rVV10 run on AlB2-type niobium diboride finished: DOS near EF (about ±0.4 eV) = 0.349 states/eV per atom
LDA run on TaTiMn4B2 [Amm2, orthorhombic], superlattice period 1 + 1 finished: DOS near EF (about ±0.4 eV) = 0.879 states/eV per atom, highest spin magnetic moment among all atomic sites = 0.000 μ_B
MS-B86bl run on Hf4GaSn [P4/mcc, tetragonal], superlattice period 1 + 1 finished: DOS near EF (about ±0.4 eV) = 0.787 states/eV per atom
HSEsol run on 1T-palladium diselenide finished: DOS near EF (about ±0.4 eV) = 0.293 states/eV per atom
v2-sregTM run on CoIr2PdSi4 [Pm] finished: DOS near EF (about ±0.4 eV) = 0.275 states/eV per atom
PBEsol run on Sc2B [Fd-3m, cubic] finished: DOS near EF (about ±0.4 eV) = 1.440 states/eV per atom
MS-B86bl run on Co2Ir2Rh [P4/m, tetragonal], superlattice period 1 + 1 finished: DOS near EF (about ±0.4 eV) = 1.192 states/eV per atom, degree of spin polarisation around EF = -0.42 %, highest spin magnetic moment among all atomic sites = 1.613 μ_B
r2SCAN run on SrMg2CuIn [I4mm, tetragonal] finished: DOS near EF (about ±0.4 eV) = 0.573 states/eV per atom
HISS+SOC run on Ti6AlSn [P-3m1, trigonal], superlattice period 2 + 2 finished: DOS near EF (about ±0.4 eV) = 0.579 states/eV per atom
optB86b-vdW run on niobium disulfide [P63/mmc, hexagonal] finished: DOS near EF (about ±0.4 eV) = 0.595 states/eV per atom
HSE06 run on CrFeIr6 [P4/mmm, tetragonal], superlattice period 1 + 1 finished: DOS near EF (about ±0.4 eV) = 0.514 states/eV per atom, degree of spin polarisation around EF = 41.22 %, highest spin magnetic moment among all atomic sites = 3.565 μ_B
sX-LDA run on TaAl2 [Pnma, orthorhombic] finished: DOS near EF (about ±0.4 eV) = 0.344 states/eV per atom
HSE06 run on Y2PdAg [Fm-3m, cubic] finished: DOS near EF (about ±0.4 eV) = 0.541 states/eV per atom
LDA run on FeRuPt [I4mm] (remark: not the ground state) finished: DOS near EF (about ±0.4 eV) = 1.136 states/eV per atom, degree of spin polarisation around EF = 4.42 %, highest spin magnetic moment among all atomic sites = 1.666 μ_B
r2SCAN run on BaSrRuNbO6 [R-3m, rhombohedral], superlattice period 2 + 2 finished: DOS near EF (about ±0.4 eV) = 0.259 states/eV per atom, degree of spin polarisation around EF = -84.95 %, highest spin magnetic moment among all atomic sites = 0.902 μ_B
mBEEF run on TaMoN [P4/nmm, tetragonal] finished: DOS near EF (about ±0.4 eV) = 0.276 states/eV per atom
WC run on L12 FePt3 [Pm-3m, cubic] (remark: not the ground state) finished: DOS near EF (about ±0.4 eV) = 1.064 states/eV per atom, degree of spin polarisation around EF = -39.15 %, highest spin magnetic moment among all atomic sites = 3.289 μ_B [expt.: ordered moment = 3.3 μB (Cu3Au type, for Fe, 0 K, saturation moment)]
rSCAN run on Mo4Ir2PtAg [Pmm2, orthorhombic] finished: DOS near EF (about ±0.4 eV) = 0.579 states/eV per atom
MS1 run on Mg4Y6AlZn [P2/m], 1 + 1 superlattice finished: DOS near EF (about ±0.4 eV) = 0.836 states/eV per atom
MS0 run on ScInAl2Sb4 [P3m1, trigonal], superlattice period 1 + 1 finished: DOS near EF (about ±0.4 eV) = 0.302 states/eV per atom
optB88-vdW run on PdCuSe4 [P2/m, monoclinic] finished: DOS near EF (about ±0.4 eV) = 0.445 states/eV per atom
r2SCAN run on TiCrMo2C2N2 [P3m1], 1 + 1 superlattice finished: DOS near EF (about ±0.4 eV) = 0.351 states/eV per atom, degree of spin polarisation around EF = -7.35 %, highest spin magnetic moment among all atomic sites = 0.557 μ_B
vdW-DF3-opt1 run on NiPdAl [P4/mbm, tetragonal], superlattice period 1 + 1 finished: DOS near EF (about ±0.4 eV) = 0.540 states/eV per atom
PBEsol run on TbYCuInC [Pmm2, orthorhombic], superlattice period 2 + 2 finished: DOS near EF (about ±0.4 eV) = 1.834 states/eV per atom, degree of spin polarisation around EF = -61.55 %, highest spin magnetic moment among all atomic sites = 5.894 μ_B
r2SCAN run on KGaOTe [Pmm2, orthorhombic] (remark: doubtful: the k-mesh, or the interpolation on it, may be too coarse) finished: DOS near EF (about ±0.4 eV) = 0.168 states/eV per atom
r2SCAN+rVV10 run on Y2NiRh [Pmmn, orthorhombic], superlattice period 2 + 2 finished: DOS near EF (about ±0.4 eV) = 0.460 states/eV per atom
r2SCAN run on HgCu2SbSe2S2 [Cm, monoclinic], superlattice period 2 + 2 (remark: doubtful: the average over energy may be far from the value at the Fermi level itself, and can even change the other way) finished: DOS near EF (about ±0.4 eV) = 0.354 states/eV per atom
LDA run on HfZrNi2Au2Al2 [P3m1], 1 + 1 superlattice finished: DOS near EF (about ±0.4 eV) = 0.479 states/eV per atom
PBEsol run on ZrSnS2TeSe [Pc, monoclinic], superlattice period 2 + 2 finished: DOS near EF (about ±0.4 eV) = 0.247 states/eV per atom
rev-vdW-DF2 run on Cu3Al [Pmmn] finished: DOS near EF (about ±0.4 eV) = 0.305 states/eV per atom
WC run on ScTaN2 [R3m, rhombohedral] finished: DOS near EF (about ±0.4 eV) = 0.099 states/eV per atom
r2SCAN run on LiPdCu6 [P4/mmm, tetragonal], superlattice period 1 + 1 finished: DOS near EF (about ±0.4 eV) = 0.263 states/eV per atom